Computed values

When monoclinic HfO<sub>2</sub>, space group P21/c, doped with indium (6.25% of cation sites) and containing 1.56% compensating oxygen vacancies (in-plane cell vectors of the polar phase's (001) plane scaled by 0% biaxial strain, own orientation of lowest energy, one special quasi-random Hf<sub>30</sub>In<sub>2</sub>O<sub>63</sub> cell) is calculated with r²SCAN+rVV10, the monoclinic angle is 98.7 degrees, the volume per cation site is 34.20 Å³ and the mean in-plane stress (positive if tensile) is -0.6 GPa.
When Ca-doped m-Hf<sub>0.5</sub>Zr<sub>0.5</sub>O<sub>2</sub> (space group P21/c), 3.12 cat.% Ca, with 1.56% compensating and 3.12% uncompensated vacancies on the O sites (relaxed lattice parameters and positions (zero stress), one Zr<sub>16</sub>Hf<sub>15</sub>CaO<sub>61</sub> SQS, no configurational averaging) is calculated with r²SCAN+rVV10, the monoclinic angle is 99.0 degrees and the volume per cation site is 34.73 Å³.
When Mo-doped monoclinic ZrO<sub>2</sub> (P21/c) with 12.5% of cation sites doped and charge-compensating cation vacancies on 6.25% of cation sites (relaxed lattice parameters and positions (zero stress), one Zr<sub>26</sub>Mo<sub>4</sub>O<sub>64</sub> SQS, no configurational averaging) is calculated with r²SCAN+rVV10, the monoclinic angle is 98.6 degrees and the volume per cation site is 34.79 Å³.
When P21/c Hf<sub>0.5</sub>Zr<sub>0.5</sub>O<sub>2</sub> with 3.12% of the cations replaced by Al and 3.12% by Ta (relaxed lattice parameters and positions (zero stress), one Hf<sub>15</sub>Zr<sub>15</sub>AlTaO<sub>64</sub> SQS, no configurational averaging) is calculated with r²SCAN+rVV10, the monoclinic angle is 99.0 degrees and the volume per cation site is 34.39 Å³.
We ran r²SCAN+rVV10 on monoclinic ZrO<sub>2</sub>, space group P21/c, doped with magnesium (3.12% of cation sites) and containing 1.56% compensating oxygen vacancies (in-plane cell vectors of the polar phase's (001) plane scaled by -3% biaxial strain, own orientation of lowest energy, one special quasi-random Zr<sub>31</sub>MgO<sub>63</sub> cell) and found that its monoclinic angle is 97.6 degrees, its volume per cation site is 33.65 Å³ and its mean in-plane stress (positive if tensile) is -13.9 GPa.
We ran r²SCAN+rVV10 on P21/c ZrO<sub>2</sub> with 3.12% of the cations replaced by In and 3.12% by Nb (relaxed lattice parameters and positions (zero stress), one Zr<sub>30</sub>InNbO<sub>64</sub> SQS, no configurational averaging) and found that its monoclinic angle is 99.0 degrees and its volume per cation site is 34.95 Å³.
When monoclinic Hf<sub>0.5</sub>Zr<sub>0.5</sub>O<sub>2</sub>, space group P21/c, doped with lanthanum (6.25% of cation sites) and containing 1.56% compensating oxygen vacancies (in-plane cell vectors of the polar phase's (001) plane scaled by +2% biaxial strain, own orientation of lowest energy, one special quasi-random Hf<sub>15</sub>Zr<sub>15</sub>La<sub>2</sub>O<sub>63</sub> cell) is calculated with r²SCAN+rVV10, the monoclinic angle is 99.1 degrees, the volume per cation site is 35.48 Å³ and the mean in-plane stress (positive if tensile) is -0.3 GPa.
When monoclinic (P21/c) ZrO2 with S on 3.12% of the anion sites (stress-free, Zr32O62S2 cell) is calculated with r²SCAN+rVV10, the monoclinic angle is 98.7 degrees and the volume per cation site is 35.24 Å³.
We ran r²SCAN+rVV10 on monoclinic ZrO<sub>2</sub>, space group P21/c, doped with samarium (6.25% of cation sites) and containing 1.56% compensating oxygen vacancies (relaxed lattice parameters and positions (zero stress), one Zr<sub>30</sub>Sm<sub>2</sub>O<sub>63</sub> SQS, no configurational averaging) and found that its monoclinic angle is 99.1 degrees and its volume per cation site is 35.72 Å³.
We ran r²SCAN+rVV10 on ZrO<sub>2</sub>:Ce (6.25 cat%) in the monoclinic P21/c phase (in-plane cell vectors of the polar phase's (001) plane scaled by -3% biaxial strain, own orientation of lowest energy, one special quasi-random Zr<sub>30</sub>Ce<sub>2</sub>O<sub>64</sub> cell) (remark: the monoclinic phase is strongly distorted) and found that its monoclinic angle is 98.3 degrees, its volume per cation site is 34.35 Å³ and its mean in-plane stress (positive if tensile) is -11.7 GPa.
When monoclinic (P21/c) ZrO2 with Zn on 3.12% of the cation sites and W on 3.12% of the cation sites (stress-free, one quasi-random Zr30ZnWO64 cell) is calculated with r²SCAN+rVV10, the monoclinic angle is 99.0 degrees and the volume per cation site is 34.81 Å³.
When Hf<sub>0.5</sub>Zr<sub>0.5</sub>O<sub>2</sub>:Ti (6.25 cat%) in the monoclinic P21/c phase (in-plane cell vectors of the polar phase's (001) plane scaled by +2% biaxial strain, own orientation of lowest energy, one special quasi-random Hf<sub>15</sub>Zr<sub>15</sub>Ti<sub>2</sub>O<sub>64</sub> cell) is calculated with r²SCAN+rVV10, the monoclinic angle is 99.6 degrees, the volume per cation site is 34.52 Å³ and the mean in-plane stress (positive if tensile) is -0.1 GPa.
When monoclinic (P21/c) ZrO2 with Ti on 6.25% of the cation sites (clamped to the polar phase's (001) plane at -3% biaxial strain, in its own lowest orientation, one quasi-random Zr30Ti2O64 cell) is calculated with r²SCAN+rVV10, the monoclinic angle is 97.4 degrees, the volume per cation site is 33.34 Å³ and the mean in-plane stress (positive if tensile) is -13.5 GPa.
We ran r²SCAN+rVV10 on monoclinic (P21/c) HfO2 with W on 6.25% of the cation sites and compensating vacancies on 3.12% of the cation sites (stress-free, one quasi-random Hf29W2O64 cell) and found that its monoclinic angle is 99.3 degrees and its volume per cation site is 33.91 Å³.
We ran r²SCAN+rVV10 on HfO<sub>2</sub> with the monoclinic P21/c crystal structure (in-plane lattice fixed to the polar phase's (101) plane at 0% biaxial strain, most stable orientation of this phase) (remark: the monoclinic phase is strongly distorted) and found that its monoclinic angle is 94.0 degrees, its volume per cation site is 35.40 Å³ and its mean in-plane stress (positive if tensile) is 2.6 GPa.
When P21/c Hf<sub>0.5</sub>Zr<sub>0.5</sub>O<sub>2</sub> with 3.12% of the cations replaced by Mg and 3.12% by W (relaxed lattice parameters and positions (zero stress), one Hf<sub>15</sub>Zr<sub>15</sub>MgWO<sub>64</sub> SQS, no configurational averaging) is calculated with r²SCAN+rVV10, the monoclinic angle is 99.1 degrees and the volume per cation site is 34.44 Å³.
When monoclinic ZrO<sub>2</sub>, space group P21/c, doped with scandium (6.25% of cation sites) and containing 1.56% compensating oxygen vacancies (in-plane cell vectors of the polar phase's (001) plane scaled by +1% biaxial strain, own orientation of lowest energy, one special quasi-random Zr<sub>30</sub>Sc<sub>2</sub>O<sub>63</sub> cell) is calculated with r²SCAN+rVV10, the monoclinic angle is 99.0 degrees, the volume per cation site is 35.17 Å³ and the mean in-plane stress (positive if tensile) is 3.1 GPa.
We ran r²SCAN+rVV10 on monoclinic (P21/c) ZrO2 with Sc on 3.12% of the cation sites and Cl on 1.56% of the anion sites (stress-free, one quasi-random Zr31ScO63Cl cell) and found that its monoclinic angle is 99.0 degrees and its volume per cation site is 35.04 Å³.
We ran r²SCAN+rVV10 on monoclinic HfO<sub>2</sub>, space group P21/c, doped with dysprosium (6.25% of cation sites) and containing 1.56% compensating oxygen vacancies (relaxed lattice parameters and positions (zero stress), one Hf<sub>30</sub>Dy<sub>2</sub>O<sub>63</sub> SQS, no configurational averaging) and found that its monoclinic angle is 99.3 degrees and its volume per cation site is 34.78 Å³.
We ran r²SCAN+rVV10 on monoclinic (P21/c) Hf0.5Zr0.5O2 with Y on 12.5% of the cation sites, Ti on 6.25% of the cation sites and compensating vacancies on 3.12% of the O sites (stress-free, one quasi-random Hf13Zr13Y4Ti2O62 cell) and found that its monoclinic angle is 99.2 degrees and its volume per cation site is 34.99 Å³.
We ran r²SCAN+rVV10 on P21/c ZrO<sub>2</sub> with 6.25% of the cations replaced by Ba and 6.25% by Mo (relaxed lattice parameters and positions (zero stress), one Zr<sub>28</sub>Ba<sub>2</sub>Mo<sub>2</sub>O<sub>64</sub> SQS, no configurational averaging) (remark: the monoclinic phase is strongly distorted) and found that its monoclinic angle is 97.2 degrees and its volume per cation site is 36.42 Å³.
When monoclinic (P21/c) Hf0.5Zr0.5O2 with La on 6.25% of the cation sites, Ce on 3.12% of the cation sites and compensating vacancies on 1.56% of the O sites (stress-free, one quasi-random Zr15Hf14La2CeO63 cell) is calculated with r²SCAN+rVV10, the monoclinic angle is 98.1 degrees and the volume per cation site is 35.34 Å³.
When monoclinic (P21/c) Hf<sub>0.5</sub>Zr<sub>0.5</sub>O<sub>2</sub> with Y on 3.12% and Ga on 3.12% of cation sites and compensating vacancies on 1.56% of O sites (relaxed lattice parameters and positions (zero stress), one Hf<sub>15</sub>Zr<sub>15</sub>YGaO<sub>63</sub> SQS, no configurational averaging) is calculated with r²SCAN+rVV10, the monoclinic angle is 99.2 degrees and the volume per cation site is 34.72 Å³.
When P21/c ZrO<sub>2</sub> with 3.12% of the cations replaced by Sc and 3.12% by Nb (relaxed lattice parameters and positions (zero stress), one Zr<sub>30</sub>ScNbO<sub>64</sub> SQS, no configurational averaging) is calculated with r²SCAN+rVV10, the monoclinic angle is 99.1 degrees and the volume per cation site is 34.88 Å³.
When monoclinic Hf<sub>0.5</sub>Zr<sub>0.5</sub>O<sub>2</sub>, space group P21/c, doped with yttrium (12.5% of cation sites) and containing 3.12% compensating oxygen vacancies (relaxed lattice parameters and positions (zero stress), one Hf<sub>14</sub>Zr<sub>14</sub>Y<sub>4</sub>O<sub>62</sub> SQS, no configurational averaging) is calculated with r²SCAN+rVV10, the monoclinic angle is 98.9 degrees and the volume per cation site is 35.31 Å³.
We ran r²SCAN+rVV10 on a monoclinic (P21/c) ZrO<sub>2</sub> supercell with 6.25 La atoms per 100 cation sites and 1.56 compensating vacancies per 100 O sites, with the dopants filling consecutive cation planes stacked along [001] of the polar phase (unstrained Zr<sub>30</sub>La<sub>2</sub>O<sub>63</sub> supercell) and found that its monoclinic angle is 99.2 degrees and its volume per cation site is 35.64 Å³.
When P21/c ZrO<sub>2</sub> with 6.25% of the cations replaced by Sc and 6.25% by Nb (relaxed lattice parameters and positions (zero stress), one Zr<sub>28</sub>Sc<sub>2</sub>Nb<sub>2</sub>O<sub>64</sub> SQS, no configurational averaging) is calculated with r²SCAN+rVV10, the monoclinic angle is 99.2 degrees and the volume per cation site is 34.72 Å³.
We ran r²SCAN+rVV10 on monoclinic HfO<sub>2</sub>, space group P21/c, doped with antimony (18.8% of cation sites) and containing 4.69% compensating oxygen vacancies (relaxed lattice parameters and positions (zero stress), one Hf<sub>26</sub>Sb<sub>6</sub>O<sub>61</sub> SQS, no configurational averaging) and found that its monoclinic angle is 98.2 degrees and its volume per cation site is 35.50 Å³.
We ran r²SCAN+rVV10 on P21/c HfO<sub>2</sub> with 3.12% of the cations replaced by La and 3.12% by Nb (relaxed lattice parameters and positions (zero stress), one Hf<sub>30</sub>LaNbO<sub>64</sub> SQS, no configurational averaging) and found that its monoclinic angle is 99.0 degrees and its volume per cation site is 34.50 Å³.
When monoclinic (P21/c) ZrO2 with Fe on 12.5% of the cation sites and compensating vacancies on 3.12% of the O sites (stress-free, one quasi-random Zr28Fe4O62 cell) is calculated with r²SCAN+rVV10, the monoclinic angle is 98.8 degrees, the volume per cation site is 34.44 Å³ and the net spin moment of the cell (from a start with parallel spins) is 20 μB.
We ran r²SCAN+rVV10 on P21/c Hf<sub>0.5</sub>Zr<sub>0.5</sub>O<sub>2</sub> with 12.5% of the cations replaced by In and 12.5% by Nb (relaxed lattice parameters and positions (zero stress), one Hf<sub>12</sub>Zr<sub>12</sub>In<sub>4</sub>Nb<sub>4</sub>O<sub>64</sub> SQS, no configurational averaging) and found that its monoclinic angle is 98.9 degrees and its volume per cation site is 34.48 Å³.
When P21/c ZrO<sub>2</sub> co-doped with 3.12% Ta on the cation sublattice and 1.56% N on the anion sublattice (relaxed lattice parameters and positions (zero stress), one Zr<sub>31</sub>TaO<sub>63</sub>N SQS, no configurational averaging) is calculated with r²SCAN+rVV10, the monoclinic angle is 99.2 degrees and the volume per cation site is 34.97 Å³.